* NbSi<sub>2</sub> (P6<sub>2</sub>22, No. 180), vanadium at the silicon position: r2SCAN meta-GGA Bader charge of V 0.71 e, magnetic moment of V 0 μB, relaxation volume 2.9 Å³, shortest V-Si distance 2.60 Å, shortest V-Nb distance 2.64 Å
* decomposition of adsorbed OC(O)CC(O)O to adsorbed CC(O)O and adsorbed CO<sub>2</sub> on the Pt(111) surface: r2SCAN+rVV10//rev-vdW-DF2 (remark: not checked against measurements) reaction energy (each species adsorbed separately) -0.86 eV
* H interstitial in amorphous In-Mg-O (In:Mg = 5:1), number of atoms: 145, sample index: 2, Fermi level: CBM, reference: ½H<sub>2</sub>: r2SCAN meta-GGA (remark: a learned potential made the glass; the activation energy is too high, to judge by measurements on In-Ga-Zn oxides) lowest formation energy plus long-range migration barrier (charge +1) -0.13 eV
* gaseous CrMe, name: methylchromium: G0W0@ωB97X-D3(BJ)//ωB97X-D3(BJ) (remark: not checked against measurements) binding energy of occupied level 1 (counted from the highest, with levels of like energy grouped) 7.3 eV, binding energy of occupied level 2 (counted from the highest, with levels of like energy grouped) 8.3 eV, binding energy of occupied level 3 (counted from the highest, with levels of like energy grouped) 8.8 eV, binding energy of occupied level 4 (counted from the highest, with levels of like energy grouped) 9.2 eV, binding energy of occupied level 5 (counted from the highest, with levels of like energy grouped) 12.9 eV, binding energy of occupied level 6 (counted from the highest, with levels of like energy grouped) 20.7 eV
* Ru(EtCp)2 adsorbed on bare TiN(111), ending in Ti, coverage 0.68 × 10¹⁴ cm⁻², molecular state: r2SCAN+rVV10 (remark: this method missed its lab check; the program warned about an electronic state; partly dissociated, with a bond stretched by over 18%; may include a change of the slab's magnetic state; the slab's magnetism is unchecked; the slab's magnetism is probably much exaggerated; at best metastable, as a reacted form is lower in r2SCAN+rVV10) adsorption energy (negative if bound) -5.80 eV
* non-crystalline In-Zn oxide of metal composition In:Zn = 2:1, In atom (bonded to 6 O; 3.82 Å from the defect) at an O vacancy (charge +2; the missing O was bonded to 3 In and 1 Zn; nearest metals In at 2.0 Å, Zn at 2.4 Å, In at 2.5 Å, In at 2.6 Å and Zn at 3.2 Å): r2SCAN meta-GGA (remark: not checked against measurements; a learned potential made the glass; without the cell's charged background, about 0.2 eV higher per unit of positive charge; with the core hole its sign may differ) initial-state In 1s binding-energy shift (relative to its element's mean in the defect-free film) -0.22 eV, initial-state In 1s binding-energy shift (relative to the same atom without the defect) 0.06 eV
* single Ti interstitial in amorphous SiOₓ, x = 1.5, q = 0, cell-to-cell mean: r2SCAN meta-GGA (remark: the glass is a bond-switching model; charge or spin leaves the guest in some cells) net spin moment (at the transition state of migration) 2 μB, distance from Ti to its nearest atom (at the transition state of migration) 2.12 Å, strain energy of the glass (at the transition state of migration) 2.64 eV
* m-ZrO<sub>2</sub>, nickel at the zirconium position, charge -2, spin 1, about C1 symmetry, nucleus: O with 2 Zr at 2.00 to 2.03 Å and 1 Ni at 2.04 Å, 2.04 Å from the atom with the most spin: r2SCAN on HSE06 geometries (remark: in a test radical the isotropic part was over 25% off the all-electron value) isotropic ¹⁷O hyperfine coupling a -21.8 MHz, axial ¹⁷O hyperfine coupling b (A∥ = a + 2b) -6.32 MHz
* cubic diamond (C), substitutional manganese atom, charge 0, spin 1/2, about D2d symmetry, nucleus: C with 4 C at 1.51 to 1.55 Å, 2.56 Å from the atom with the most spin, mean of 8 alike: HSE06 hybrid DFT principal ¹³C hyperfine value (smallest in size) 3.63 MHz, principal ¹³C hyperfine value (middle in size) 3.87 MHz, principal ¹³C hyperfine value (largest in size) 7.99 MHz, core-polarization part of the isotropic ¹³C hyperfine coupling -0.43 MHz
* Al(CH3)3 adsorbed on Al-terminated γ-TiAl(110) precovered with 8.8 Cl per nm², 1.37 nm² cell: rev-vdW-DF2 (remark: the surface itself rearranges; the layer rearranges into a lower form than its reference; an adsorbed state may be short-lived; the layer has a lower arrangement that the search missed; the search may have missed a lower arrangement of the layer; may include a further rebuilding of the surface; the layer is metastable) net Bader charge on the adsorbate 0.06 e, work function change on adsorption -0.45 eV, highest harmonic wavenumber of the adsorbate 3071 cm-1
* c-In<sub>2</sub>O<sub>3</sub>, fluorine in an interstitial position neighboring magnesium at the indium position, charge -1, spin 1/2, on the In site with 6 O at a mean 2.18 Å, about C1 symmetry, nucleus: In with 6 O at 2.12 to 2.25 Å, 3.52 Å from the atom with the most spin: DD-PBE0 on HSE06 geometries (remark: a lower, rearranged state exists) quadrupole coupling eQVzz/h of ¹¹⁵In 125 MHz, net spin on the atom (in its Voronoi cell) -0.001 electrons
* CH<sub>3</sub>* → CH<sub>2</sub>* + H* over Ni/Si-terminated NiSi(111) already carrying 5.2 CH<sub>3</sub>/nm², lateral cell area: 1.16 nm²: optB88-vdW//rev-vdW-DF2 (remark: the same calculation in rev-vdW-DF2 missed its lab check on clean surfaces' barriers; the layer rearranges into a higher form than its reference, and a lower one may exist) reverse activation barrier from the separately adsorbed products 0.41 eV
* H interstitial in amorphous In-Ge-O (In:Ge = 5:1), number of atoms: 155, sample index: 4, Fermi level: CBM, reference: ½H<sub>2</sub>: r2SCAN meta-GGA (remark: a learned potential made the glass; not checked against measurements) formation energy at the most stable site (charge +1) -1.56 eV, formation energy at the most stable site (charge -1, counting only the hydride at -1) 0.93 eV
* Ti at Hf's lattice site in an m-HfO<sub>2</sub>(010) stack between TiN(001) electrodes, excess O 7.5 nm⁻², site in the monoclinic-phase HfO<sub>2</sub> film with 7 O bonds, 10.7 Å from the electrode's outermost plane at interface 2, 9.4×10¹³ cm⁻²: r2SCAN meta-GGA (remark: one site in one model) charge state at the electrode's Fermi level 0.00 e, number of Bader electrons that the electrode gains from the defect -0.01, Bader charge of the Ti atom 2.35 e, length of the Ti atom's shortest bond, to O 1.860 Å
* anatase TiO<sub>2</sub>:V,N (1 V replacing Ti, 1 N replacing O, 16-formula-unit cell), minimum-energy configuration among those sampled, fully optimized, Pm symmetry, axes as in undistorted anatase, ordered a ≤ b: GGA-PBEsol (remark: the same calculation in r2SCAN+rVV10 missed its lab check) soft-mode frequency along a 234 cm-1, soft-mode frequency along b 226 cm-1, soft-mode frequency along c 326 cm-1, soft-mode share of the ionic permittivity along a 0.77, soft-mode share of the ionic permittivity along b 0.10, soft-mode share of the ionic permittivity along c 0.56
* the reaction CH3CH* → CH3* + CH* on Rh(100): harmonic transition-state theory on RPBE//rev-vdW-DF2 log10 of the forward rate constant in s⁻¹ (200 °C) 2.3, log10 of the forward rate constant in s⁻¹ (300 °C) 4.2, log10 of the forward rate constant in s⁻¹ (400 °C) 5.6, log10 of the backward rate constant in s⁻¹ (300 °C, per site at unit coverages) 0.8